First-principles data

With r2SCAN+rVV10, we obtain for one HF molecule in densified SiO2 glass (at rest in the lowest-energy site of one cell, centered 2.53 Å from the nearest atom of the pristine glass, shortest contact H–O 1.63 Å) (remark: the glass is a bond-switching model) a sum of the net Bader charges of the molecule's atoms of -0.05 e, a bond length r of the molecule of 0.960 angstrom, a maximum displacement magnitude among the glass matrix atoms of 0.09 angstrom and a ΔE_strain of the amorphous host of 0.09 eV.